| compound | case | method | remark | widening of the opening (mean in-plane move of the nearest Se atoms away from the guest) [Å] | widening of the opening (mean in-plane move of the nearest In atoms away from the guest) [Å] | largest displacement of an atom of the sheet [Å] | deformation energy of the sheet [eV] | net spin moment [μB] |
|---|---|---|---|---|---|---|---|---|
| one HF molecule on a freestanding defect-free InSe single layer | at the transition state for passing through | r2SCAN+rVV10 | bonds of the sheet break open; the molecule splits and forms again on the way | 1.05 | 0.38 | 1.32 | 2.08 | 0.00 |